Computed values

formula & system & functional & remark & result \\
\hline
gas-phase reaction SiMe3Br → SiMe2Br + Me & - & a collision-limit estimate on r2SCAN-D4//PBE0-D3(BJ) & not checked against measurements & upper-bound log10 k(p→∞) at 200 °C, with k in s⁻¹ -20.1; upper-bound log10 k(p→∞) at 300 °C, with k in s⁻¹ -13.3; upper-bound log10 k(p→∞) at 400 °C, with k in s⁻¹ -8.5 \\
a free-standing (-101) film of 8 cation layers cut from monoclinic (P21/c) ZrO2 & with 3 HCl taken up on each face per 35 Å² cell & r2SCAN+rVV10 & not checked against measurements & cation Bader charge averaged over cation layer 1 on both sides (layer 1 = outermost) 2.61 e; cation Bader charge averaged over cation layer 2 on both sides (layer 1 = outermost) 2.67 e; cation Bader charge averaged over cation layer 3 on both sides (layer 1 = outermost) 2.67 e; cation Bader charge averaged over cation layer 4 on both sides (layer 1 = outermost) 2.67 e \\